Calculated properties

Crystal	System	Method	Remark	Result
reaction NH* + O* → OH* + N* on Mo/N-terminated β-Mo2N(001)	-	rev-vdW-DF2	not checked against measurements	ΔE of reaction with adsorbates at infinite separation 0.29 eV
*Ir(CH2CHCH2)3 → *Ir(CH2CHCH2)2(CH2CHCH) + *H over Ir(211)	-	rev-vdW-DF2	this method puts whole depositions too far uphill	ΔE of reaction with adsorbates at infinite separation -0.81 eV
clean cobalt (0001) surface	reaction MoO2Cl2 → MoO2Cl* + Cl* at a full inhibitor layer of 3-hexyne (bound by hexyne → C6H9* + ½ H2; 3.4 per nm²), less one molecule per cell,, A = 1.47 nm² per cell	optB88-vdW//r2SCAN+rVV10	not checked against measurements; the reference layer relaxed to a lower form	ΔE_rxn (separated reactants → adsorbed products) -2.45 eV
the reaction Mo(CH2CCH2)* → Mo* + CH2CCH2* on Mo(321)	-	rev-vdW-DF2	this method puts whole depositions too far uphill	ΔE of reaction with adsorbates at infinite separation 0.01 eV
the reaction CH2CHC(O)CHC* + O* → CHCHC(O)CHC* + OH* on Ru(0001)	-	rev-vdW-DF2	not checked against measurements	ΔE of reaction with adsorbates at infinite separation 0.50 eV
SiOCH, modeled as methylated amorphous SiO2 with 2.8 Si-CH3 and 1.4 OH per nm²	reaction O-H* + RuCpEt(CO)2 → O-Ru(C5H5)(CO)2* + C2H6 (RuCpEt(CO)2 = dicarbonyl(cyclopentadienyl)(ethyl)ruthenium) at a full inhibitor layer of bis(dimethylamino)dimethylsilane (bound by SiMe2(NMe2)2 + H* → SiC4H12N* + C2H7N; 0.7 per nm²), A = 1.45 nm² per cell	optB88-vdW//r2SCAN+rVV10	not checked against measurements; one patch of a glass that a learned potential made; the slab may have a lower form	ΔE_rxn (separated reactants → adsorbed products) -0.52 eV
AlN(0001) surface terminated by NH2 on three quarters of the top Al and by NH3 on the remaining quarter	reaction AcOH → C2H3O2* + H* (AcOH = acetic acid), A = 1.00 nm² per cell	rev-vdW-DF2//r2SCAN+rVV10	not checked against measurements; the polar slab has an unscreened field	ΔE_rxn (separated reactants → adsorbed products) -0.76 eV
HCO(ads) → CH(ads) + O(ads) on ε-TaN(10-11) (N termination)	-	rev-vdW-DF2	not checked against measurements	ΔE of reaction with adsorbates at infinite separation -1.44 eV
WO2Cl2* + AlH3* → AlH3Cl* + WO2Cl* on W(110)	-	optB88-vdW//rev-vdW-DF2	this method puts whole depositions too far uphill; a pose with a barely broken bond is lower	ΔE of reaction with adsorbates at infinite separation -0.63 eV
the reaction SiClCH2CHCH2* → SiCH2CHCH2* + Cl* on Co/Si-terminated CoSi(100)	-	RPBE//rev-vdW-DF2	not checked against measurements	ΔE of reaction with adsorbates at infinite separation 0.18 eV
MoSi2(112) surface reaction cyclo[CH(SiCl)CHCHCHCH]* → cyclo[CH(Si)CHCHCHCH]* + Cl* (tetragonal crystal structure, silicon termination)	-	rev-vdW-DF2	not checked against measurements; the surface itself rearranges	ΔE of reaction with adsorbates at infinite separation -0.13 eV
the reaction WBr* → W* + Br* on Si-terminated tetragonal WSi2(112)	-	RPBE//rev-vdW-DF2	this method puts whole depositions too far uphill	ΔE of reaction with adsorbates at infinite separation 1.03 eV
amorphous HfO2 with 6.7 OH per nm²	reaction HfCl4 → HfCl3* + Cl* at a full inhibitor layer of acetic acid (bound by AcOH + OH* → C2H3O2* + H2O; 6.7 per nm²), less one molecule per cell,, 1.19 nm² cell	optB88-vdW//r2SCAN+rVV10	not checked against measurements; one patch of a glass that a learned potential made	ΔE_rxn (separated reactants → adsorbed products) -0.53 eV
the reaction cyclo[C(CHCH)CCHCHCH]* + O* → cyclo[C(CHC)CCHCHCH]* + OH* on Rh(211)	-	r2SCAN+rVV10//rev-vdW-DF2	not checked against measurements; the slab's lower magnetic state isn't used	ΔE of reaction with adsorbates at infinite separation -0.29 eV
a-Al2O3 with a surface OH coverage of 7.2 per nm²	reaction [C4H10N]* + MoO2Cl2 → Cl* + [C4H10N]MoO2Cl at a full inhibitor layer of butylamine (bound by BuNH2 + OH* → C4H10N* + H2O; 3.6 per nm²), A = 1.11 nm² per cell	HSE06-D3(BJ)//r2SCAN+rVV10	not checked against measurements; one patch of a glass that a learned potential made; the separated products may be too high; the slab has a lower form	reaction energy from the separated reactants to the separated products -0.19 eV
reaction Ni(dmap)2* + H* → Ni(dmap)* + Hdmap* on Ni-terminated δ-Ni2Si(100) (axes b < a < c)	Hdmap: 1-dimethylamino-2-propanol, dmap: 1-dimethylamino-2-propoxide	RPBE//rev-vdW-DF2	this method puts whole depositions too far uphill	ΔE of reaction with adsorbates at infinite separation -1.71 eV
a-Si3N4 with 4.3 NH2/nm² and 4.3 NH/nm²	reaction N-H* + MoO2Br2 → N-MoO2Br* + HBr, A = 1.16 nm² per cell	rev-vdW-DF2//r2SCAN+rVV10	not checked against measurements; its edge-sharing tetrahedra may be unusually reactive; one patch of a glass that a learned potential made; the adsorbed by-product has given its proton to another atom; the slab has a lower form	ΔE_rxn (separated reactants → adsorbed products) -1.33 eV; desorption energy E_des of the gas-phase product 1.31 eV
Ru(OH)* ⟶ RuO* + H* dissociation on the mixed Ru/Si-terminated (110) facet of RuSi (CsCl type)	-	rev-vdW-DF2	this method puts whole depositions too far uphill	ΔE of reaction with adsorbates at infinite separation 0.59 eV
reaction MoCp2* + H* → Mo(Cp)* + CpH* on Si-terminated Mo3Si(110)	-	optB88-vdW//rev-vdW-DF2	this method puts whole depositions too far uphill	ΔE of reaction with adsorbates at infinite separation -1.52 eV
otherwise hydrogen-covered silicon (001)-(2×1) surface	reaction SiH3* + H* → SiH2* + H2(g) (elimination from an adsorbed fragment; the group's H leaves with the other site's H) at the two atoms of one dimer (Si-SiH3 and Si-H), A = 2.36 nm² per surface cell	r2SCAN+rVV10	not checked against measurements	E_rxn to the isolated products, best site sampled 1.35 eV
the reaction Ti(CH3)2* → Ti(CH2)(CH3)* + H* on N/Ti-terminated TiN(100)	-	r2SCAN+rVV10//rev-vdW-DF2	this method puts whole depositions too far uphill	ΔE of reaction with adsorbates at infinite separation 0.90 eV
*SiBrI → *SiBr + *I on C54-TiSi2(111) (Si-terminated)	-	rev-vdW-DF2	not checked against measurements	ΔE of reaction with adsorbates at infinite separation -0.14 eV
reaction Al(iPr-amd)(CH3)* → Al(iPr-amd)* + CH3* on Al/Co-terminated CoAl(110)	iPr-amd: N,N'-diisopropylacetamidinate	optB88-vdW//rev-vdW-DF2	this method puts whole depositions too far uphill	ΔE of reaction with adsorbates at infinite separation -0.34 eV